Computed values

Compound; Space group; Case; Method; Remark; Result
Cd2BeO3; Cmc2_1, orthorhombic; In-for-Cd substitution (In_Cd); DD-RSH-CAM; further charges may be stable; "charge-state transition level (+/0) referenced to the VBM 3.07 eV; charge-state transition level (+/0) under the CBM 0.03 eV"
bismuth tantalate; Pnna, orthorhombic; vacant O site (Va_O), Wyckoff site 8e at 0.14, 0.7, 0.01, growth conditions giving the lowest defect formation energy; r2SCAN with HSE06 band edges; further charges may be stable; defect formation energy with E_F halfway between the VBM and CBM 0.46 eV
CaSc2TiO6; R3, rhombohedral; Sc-on-Ti antisite defect (Sc_Ti); r2SCAN with HSE06 band edges; further charges may be stable; "E_ZPL (electron capture, initial charge 0) 4.24 eV; reorganization energy for electron capture by the q = 0 defect 1.22 eV; mean phonon energy ħω for electron capture at q = 0 63 meV; lower limit of the Huang-Rhys parameter for electron capture at q = 0 19.5; classical barrier for nonradiative electron capture in the 0 charge state 1.87 eV; luminescence band maximum for radiative capture of an electron by the defect with charge 0 3.02 eV"
GaAl2Sb3; Cc; Ga vacancy, in the growth that favours it most; r2SCAN+rVV10 with HSE06 band edges; further charges may be stable; "charge-state +1 formation energy (E_F at the VB maximum) 2.31 eV; charge-state -1 formation energy (E_F at the VB maximum) 2.88 eV; charge-state -2 formation energy (E_F at the VB maximum) 3.40 eV; charge-state -3 formation energy (E_F at the VB maximum) 4.18 eV"
h-BN; P63/mmc; Mn on B's site; HSE06; -; "zero-phonon transition energy for hole capture by the q = -1 defect 3.30 eV; relaxation energy for hole capture in charge state -1 0.47 eV; mean phonon energy E_ph for capture of a hole by the -1 charge state 119 meV; lower bound on the electron–phonon coupling strength (Huang–Rhys S) for hole capture at defect charge -1 4.0; classical hole capture barrier (q = -1) 4.20 eV; free-to-bound emission peak (radiative hole capture, initial q = -1) 2.82 eV"
Sn2O(CN2); Pccn; Si on N's site; r2SCAN with HSE06 band edges; -; "number of unpaired spins in charge state +3 0.00; number of unpaired spins in charge state +2 1; number of unpaired spins in charge state +1 0.00; number of unpaired spins in charge state -1 0.00"
ordered Ga0.5Al0.5F3; R-3, rhombohedral; (10-14) surface, 2 F termination above GaAlF2, from the bulk band edges; HSE06; -; ionization potential 13.91 eV
Ca3ZrSi2O9; P21/c; Ho on Ca's site, site 4e at 0.12 0.17 0.09, in the growth that favours it most; r2SCAN with HSE06 band edges; further charges may be stable; defect formation energy with E_F halfway between the VBM and CBM -0.97 eV
C6H4Ag2N8; Pna2_1, orthorhombic; P-for-N substitution (P_N), lattice site 4a (0.15 0.28 0.47), host decomposition products as atomic reservoirs; r2SCAN+rVV10 with HSE06 band edges; -; defect formation energy with E_F halfway between the VBM and CBM 1.16 eV
GaAlP2; P-4m2; Ni on Ga's site; r2SCAN with HSE06 band edges; -; "charge-state transition level (+/0) referenced to the VBM 0.05 eV; charge-state transition level (+/0) under the CBM 2.24 eV; charge-state transition level (0/-) referenced to the VBM 0.96 eV; charge-state transition level (0/-) under the CBM 1.33 eV; charge-state transition level (-/2-) referenced to the VBM 1.96 eV; charge-state transition level (-/2-) under the CBM 0.32 eV"
HoAsO4; I41/amd; Ho vacancy; r2SCAN with HSE06 band edges; "further charges may be stable; 4f levels left out"; "charge-state transition level (+/-) referenced to the VBM 1.44 eV; charge-state transition level (+/-) under the CBM 4.63 eV; charge-state transition level (2-/3-) referenced to the VBM 2.45 eV; charge-state transition level (2-/3-) under the CBM 3.62 eV"
2H-molybdenum(IV) sulfide; P6_3/mmc, hexagonal; F at an interstitial site (F_i), Δμ at the growth limit of lowest defect ΔH_f; r2SCAN+rVV10 with HSE06 band edges; further charges may be stable; defect formation energy with E_F halfway between the VBM and CBM 1.72 eV
monoclinic zirconium oxide; P2_1/c, monoclinic; complex of a Nb-for-Zr substitution and a Ge-for-Zr substitution (Nb_Zr–Ge_Zr); HSE06; -; "complex binding energy (Fermi level at the host's own trapped hole's level, energy released on pairing) 0.00 eV; complex binding energy (Fermi level in the middle of the gap, energy released on pairing) 0.24 eV; complex binding energy (Fermi level at the conduction band minimum, energy released on pairing) -0.19 eV; complex binding energy (neutral defects, energy released on pairing) 0.16 eV"
YBS3O12; C2/c, monoclinic; Be-for-B substitution (Be_B); r2SCAN with HSE06 band edges; further charges may be stable; "charge-state transition level (0/-) referenced to the VBM 1.90 eV; charge-state transition level (0/-) under the CBM 5.66 eV"
SrNi2Sn2; P4/nmm, tetragonal; (001) surface, half a layer of Sr termination above Sn; r2SCAN; -; electron work function 2.12 eV
ordered Mg0.25Hg0.75S; P-43m, cubic; S-on-Hg antisite defect (S_Hg); r2SCAN+rVV10 with HSE06 band edges; -; "zero-phonon transition energy for hole capture by the q = 0 defect 0.70 eV; relaxation energy for hole capture in charge state 0 0.49 eV; mean phonon energy E_ph for capture of a hole by the 0 charge state 18 meV; lower bound on the electron–phonon coupling strength (Huang–Rhys S) for hole capture at defect charge 0 26.6; classical hole capture barrier (q = 0) 0.02 eV"
BaZr2F10; C2/c, monoclinic; -; r2SCAN; -; "shortest Zr–F bond length 1.97 Å; shortest Ba–F bond length 2.69 Å"
ZrOsGe; P-62m, hexagonal; (0001) surface, Os3Ge2 termination above Zr3Ge; r2SCAN; -; electron work function 4.97 eV
β-tin tetraborate; -; In-for-Sn substitution (In_Sn); r2SCAN with HSE06 band edges; -; "charge-state transition level (+/0) referenced to the VBM 1.43 eV; charge-state transition level (+/0) under the CBM 3.36 eV; charge-state transition level (0/-) referenced to the VBM 2.25 eV; charge-state transition level (0/-) under the CBM 2.54 eV"
sudburyite (palladium antimonide); -; (10-11) surface, half a layer of Pd termination above Sb; r2SCAN; -; surface energy γ 0.78 J m⁻²
calcium thiocyanate; C2/c, monoclinic; S-on-N antisite defect (S_N); r2SCAN with HSE06 band edges; -; "charge-state transition level (+/0) referenced to the VBM 2.25 eV; charge-state transition level (+/0) under the CBM 2.34 eV; charge-state transition level (0/-) referenced to the VBM 2.47 eV; charge-state transition level (0/-) under the CBM 2.12 eV; charge-state transition level (-/2-) referenced to the VBM 3.20 eV; charge-state transition level (-/2-) under the CBM 1.39 eV"
1T-HfS2; P-3m1; W on Hf's site; r2SCAN+rVV10 with HSE06 band edges; -; "E_ZPL (electron capture, initial charge +1) 1.03 eV; reorganization energy for electron capture by the q = +1 defect 0.41 eV; mean phonon energy ħω for electron capture at q = +1 29 meV; lower limit of the Huang-Rhys parameter for electron capture at q = +1 14.2; classical barrier for nonradiative electron capture in the +1 charge state 0.24 eV; luminescence band maximum for radiative capture of an electron by the defect with charge +1 0.62 eV"
BiZn2VO6; P-1, triclinic; vacant O site (Va_O), Wyckoff position 2i (0.44, 0.62, 0.19); r2SCAN with HSE06 band edges; -; "zero-phonon transition energy for hole capture by the q = +1 defect 2.70 eV; relaxation energy for hole capture in charge state +1 1.20 eV; mean phonon energy E_ph for capture of a hole by the +1 charge state 61 meV; lower bound on the electron–phonon coupling strength (Huang–Rhys S) for hole capture at defect charge +1 19.8; classical hole capture barrier (q = +1) 0.47 eV; free-to-bound emission peak (radiative hole capture, initial q = +1) 1.50 eV"
ferroelectric orthorhombic hafnium dioxide; -; complex of a Ta-for-Hf substitution and an Al-for-Hf substitution (Ta_Hf–Al_Hf); PBE0; "some electrons of Al_Hf–Ta_Hf(-3) may be the host's own; some electrons of Al_Hf–Ta_Hf(-4) may be the host's own; Al_Hf–Ta_Hf(-4) may not be converged"; charge-state transition level (3-/4-) referenced to the VBM 5.76 eV